With hybrid DFT (HSE06), we obtain for the (101) facet of Nb<sub>4</sub>Ir<sub>5</sub>Zn (P4/mmm, no. 123) (8.5 Å slab) a work function of 4.1 eV.